Simulation summary

At the HISS level, a missing oxygen atom with 2 added hydrogen atoms near the monolayer-WS<sub>2</sub>/amorphous-HfO<sub>2</sub> interface (1.1 Å into the amorphous HfO2 from interface 1) (remark: one site in one model; one charge is only metastable; the passivant doesn't stay bonded at the defect; the defect moves or rebonds away from this site; the same calculation in HSE06 missed its lab check) shows a Fermi level at the +4/+3 charge-state crossover, relative to the monolayer WS<sub>2</sub> VBM of 3.20 eV.